Simulation summary

formula; symmetry; case; theory; work function [eV]
MnScGe(101) slab; Pnma, orthorhombic; -; DFT (r2SCAN); 3.48
NiAs-type ZrTe(10-11) slab; -; -; r2SCAN+rVV10; 3.52
L12 NbZn3; Pm-3m; (110) surface; r2SCAN+rVV10; 4.21
IrNbGe(210) slab; Pnma, orthorhombic; -; DFT (r2SCAN); 4.64
Be2MoTa2(201) slab; P4/mbm, tetragonal; -; DFT (r2SCAN); 4.76
In5Si(041) slab; Cmmm, orthorhombic; -; DFT (r2SCAN); 3.88
HfSe(11-22) slab; P-6m2, hexagonal; -; r2SCAN+rVV10; 3.25
Ti2Nb2C3; C2/m; (001) surface; DFT (r2SCAN); 3.39
RhRu(102) slab; Pmma, orthorhombic; -; DFT (r2SCAN); 5.02
Hf2Cu2Ga3; Cmcm; (001) surface; DFT (r2SCAN); 4.53
Hf5NiSb3; P63/mcm; (10-10) surface, no spin; r2SCAN+rVV10; 4.23
paolovite (SnPd2); -; (101)-oriented surface; DFT (r2SCAN); 4.62
B20 ReSi(201) slab; -; -; DFT (r2SCAN); 4.78
TaBaS3(21-30) slab; P63/mmc, hexagonal; -; r2SCAN+rVV10; 3.65
Zr3N(10-10) slab; R-3c, rhombohedral; -; DFT (r2SCAN); 3.05
Re2TaTi(221) slab; Fm-3m, cubic; -; DFT (r2SCAN); 4.21
Tl5Ho3(110) slab; Cmcm, orthorhombic; -; DFT (r2SCAN); 3.81
SnScO2(01-18) slab; R-3m, rhombohedral; -; DFT (r2SCAN); 3.85
AgHf2(111) slab; I4/mcm, tetragonal; -; r2SCAN+rVV10; 4.03
Th4As3S(121) slab; P2/c, monoclinic; -; DFT (r2SCAN); 2.90
AlZn2Ag2(20-1) slab; C2/c, monoclinic; -; DFT (r2SCAN); 4.61
SnIn2Pr(101) slab; P4/mmm, tetragonal; -; DFT (r2SCAN); 3.89
OsNi(201) slab; P4/mmm, tetragonal; without spin polarization; DFT (r2SCAN); 4.99
Heusler AlHfPd2(110) slab; Fm-3m, cubic; -; DFT (r2SCAN); 4.15
Al5Ge(110) slab; Cmmm, orthorhombic; -; DFT-PBEsol; 4.31
Co3Si(0001) slab; P63/mmc, hexagonal; -; DFT (r2SCAN); 4.95
NbSrO3(121) slab; Pnma, orthorhombic; -; DFT (r2SCAN); 2.64
YNiGa4; Cmcm; (100) surface, no spin; DFT (r2SCAN); 4.21
W3NbTa6(111) slab; P4/mmm, tetragonal; -; DFT (r2SCAN); 4.51
V6Si5(110) slab; Ibam, orthorhombic; -; DFT-PBEsol; 4.87
CoZrP(101) slab; Pnma, orthorhombic; without spin polarization; DFT-PBEsol; 3.40
NiFe4(10-10) slab; R-3m, rhombohedral; -; DFT (r2SCAN); 4.18